Simulation summary

gaseous GeH3⁺ (singlet, cation of: germyl radical) was studied in ωB97X-D3(BJ), where its central atom–ligand distance d(Ge–H) equals 1.517 Å and its angle subtended at Ge by two H atoms equals 120 °.
gaseous GeH2Ph (name: dihydrido(phenyl)germanium) was studied in ωB97X-D3(BJ), where its central atom–ligand distance d(Ge–H) equals 1.543 Å, its central atom–ligand distance d(Ge–C) equals 1.932 Å, its angle C-Ge-H equals 111 ° and its angle subtended at Ge by two H atoms equals 111 °.
Within B3LYP-D4/C-PCM, the transition state in the aqueous cleavage of the Ge-H bond of GeH2(GeH3)-H (a cluster model of germanium) by water (3 further explicit waters, in pure water, direct path with no adduct; at this point: Ge-O forms, Ge-H breaks and 4 H transfers) is found to have a germanium–hydrogen separation along the bond to the leaving group of 1.798 Å, a magnitude of the imaginary vibrational frequency of 364 1/cm, an incipient Ge–O bond length of 2.076 Å and an angle θ between the incipient bond and the bond to the leaving group (LG) of 173 °.
gaseous GeH3(hmds) (hmds: bis(trimethylsilyl)amido) was studied in PBE0-D3(BJ), where its r(Ge-H) between the central atom and the ligand equals 1.532 Å, its r(Ge-N) between the central atom and the ligand equals 1.846 Å, its IAO atomic charge at the Ge centre equals 0.62 e and its Bader partial charge on the Ge centre equals 1.61 e.
Within ωB97X-D3(BJ), gaseous GeH2(tBu)⁻ (singlet, anion of: (tert-butyl)dihydridogermanium) is found to have a central atom–ligand distance d(Ge–H) of 1.615 Å, a central atom–ligand distance d(Ge–C) of 2.063 Å, an angle C-Ge-H of 95 ° and an angle subtended at Ge by two H atoms of 94 °.
the gas-phase ligand exchange GeH4 + SiH3N(CH3)2 → GeH3N(CH3)2 + SiH4 was studied in ωB97X-D3(BJ), where its Ge–H bond distance (reacting bond, first reactant) equals 1.53 Å, its Mayer bond order (MBO) of the reactive Ge–H bond in the first reactant equals 0.96, its Hirshfeld partial charge on the Ge atom of the first reactant equals 0.24 e, its internuclear distance of the reacting Si–N bond in the second reactant equals 1.72 Å, its Mayer bond order of the reacting Si-N bond in the second reactant equals 1.11 and its Hirshfeld charge on Si in the second reactant equals 0.34 e.
gaseous GeH3⁻ (singlet, anion of: germyl radical) was studied in ωB97X-D3(BJ), where its central atom–ligand distance d(Ge–H) equals 1.608 Å and its angle subtended at Ge by two H atoms equals 94 °.
Within B3LYP-D4/C-PCM, the third transition state in the aqueous cleavage of the Ge-H bond of Ge(SiH3)(OH)2-H (a cluster model of SiGe) by OH⁻ (3 further explicit waters, etchant at 1 mol/L, associative path; at this point: H transfer) is found to have a germanium–hydrogen separation along the bond to the leaving group of 3.571 Å and a magnitude of the imaginary vibrational frequency of 1356 1/cm.
the intermediate in the aqueous oxidation of the Ge-H bond of GeH(GeH3)(OH)-H (a cluster model of germanium) by HO2⁻ (3 further explicit waters, etchant at 1 mol/L, multistep oxidation; at this point: adduct) was studied in B3LYP-D4/C-PCM, where its germanium–hydrogen separation along the bond to the leaving group equals 1.539 Å.
Within ωB97X-D3(BJ), gaseous GeH2(iPr) (name: dihydrido(isopropyl)germanium) is found to have a central atom–ligand distance d(Ge–H) of 1.549 Å, a central atom–ligand distance d(Ge–C) of 1.970 Å, an angle C-Ge-H of 111 ° and an angle subtended at Ge by two H atoms of 109 °.
Within ωB97X-D3(BJ), gaseous GeHMe2Cl⁻ (doublet, anion of: chlorodimethylgermane) (remark: the ion is at best metastable) is found to have a central atom–ligand distance d(Ge–H) of 1.623 Å, a central atom–ligand distance d(Ge–C) of 1.983 Å, an interatomic distance d(Ge-Cl) of 2.748 Å, an angle subtended at Ge by two C atoms of 106 °, a smallest C–Ge–Cl bond angle of 91 ° and a largest ∠C–Ge–Cl of 92 °.
the first transition state in the aqueous cleavage of the Ge-H bond of Ge(SiH3)2(OH)-H (a cluster model of SiGe) by OH⁻ (3 further explicit waters, etchant at 1 mol/L, associative path; at this point: Ge-O forms and H transfer) was studied in B3LYP-D4/C-PCM, where its germanium–hydrogen separation along the bond to the leaving group equals 1.538 Å, its magnitude of the imaginary vibrational frequency equals 717 1/cm, its incipient Ge–O bond length equals 2.646 Å and its angle θ between the incipient bond and the bond to the leaving group (LG) equals 77 °.
Within B3LYP-D4/C-PCM, the second transition state in the aqueous oxidation of the Ge-H bond of GeF3-H by peracetic acid (3 further explicit waters, etchant at 1 mol/L, multistep oxidation; at this point: Ge-O forms) is found to have a germanium–hydrogen separation along the bond to the leaving group of 1.522 Å, a magnitude of the imaginary vibrational frequency of 62 1/cm, an incipient Ge–O bond length of 2.891 Å and an angle θ between the incipient bond and the bond to the leaving group (LG) of 71 °.
the third transition state in the aqueous cleavage of the Ge-H bond of Ge(GeH3)F2-H (a cluster model of germanium) by F⁻ (3 further explicit waters, etchant at 1 mol/L, associative path; at this point: Ge-H breaks and 3 H transfers) was studied in B3LYP-D4/C-PCM, where its germanium–hydrogen separation along the bond to the leaving group equals 1.771 Å and its magnitude of the imaginary vibrational frequency equals 1045 1/cm.
gaseous GeHMe (name: hydrido(methyl)germanium) was studied in ωB97X-D3(BJ), where its central atom–ligand distance d(Ge–H) equals 1.594 Å, its interatomic distance d(Ge-C) equals 1.985 Å and its angle C-Ge-H equals 94 °.
the transition state in the aqueous oxidation of the Ge-H bond of Ge(GeH3)3-H (a cluster model of germanium) by HO2⁻ (3 further explicit waters, etchant at 1 mol/L, one-step oxidation; at this point: Ge-O forms, H-O forms, Ge-H breaks and O-O breaks) was studied in B3LYP-D4/C-PCM, where its germanium–hydrogen separation along the bond to the leaving group equals 1.658 Å, its magnitude of the imaginary vibrational frequency equals 740 1/cm, its incipient Ge–O bond length equals 2.888 Å and its angle θ between the incipient bond and the bond to the leaving group (LG) equals 10 °.